DFT results

compound & symmetry & system & method & remark & calculated largest eigenvalue gap in the neighborhood of the Fermi level [eV] & calculated electronic gap between occupied and empty levels [eV] & expt. \\
\hline
Mg3Ga2SnO8 & Cm & neutral Sn interstitial, 28-atom cell & evGW0@r²SCAN & - & 2.215 & 2.215 & - \\
InGa2As3 & P1, triclinic & neutral Ga_i, 36 atoms per supercell & HSE & - & 0.367 & 0.000 & - \\
EuHBr & P4/nmm, tetragonal & Na_Eu, 25% Na doping & GGA-PBEsol & - & 1.701 & 0.000 & - \\
In5Al3P3As5 & Pm, monoclinic & Te_As (site 5 of 5), on 1 of 10 sublattice sites & HSE & - & 1.370 & 0.000 & - \\
chalcopyrite CdSnP2 & - & Te_Sn, on 1 of 8 sublattice sites & HSE & - & 0.449 & 0.449 & undoped CdSnP2 (chalcopyrite, I-42d): band gap 1.16 eV \\
Y2ScGaN4 & C2/m & neutral Sc-on-Ga antisite, 32-atom cell & DFT-LDA & - & 0.353 & 0.353 & - \\
SrCaSn2Te4 & P2/m & Ge substituting for Sn (site 1 of 2), 1 in 8 & r²SCAN0 & - & 2.395 & 2.395 & - \\
Hg2B23P10As10Sb5 & P1, triclinic & dopants on nearby sites & HSE & - & 0.621 & 0.621 & - \\
Ba2AuSb & Fm-3m & - & HSE & - & 0.993 & 0.993 & - \\
MgZnO2 & Cmmm, orthorhombic & neutral V_Zn (site 2 of 2), 24 atoms per supercell & DFT-LDA & doubtful: the moment doesn't fit the electron count, so bands are partly filled on this k-mesh & 2.173 & 0.000 & Mg0.5Zn0.5O (alloy): band gap 4.5 eV (film) \\
InAl3As4 & P3m1, trigonal & Sn_In, on 1 of 4 sublattice sites & r²SCAN+D3(BJ) & - & 0.960 & 0.000 & - \\
Cu2GaAlS4 & I-42m, tetragonal & Br_S, on 1 of 16 sublattice sites & AM05 & - & 0.656 & 0.000 & - \\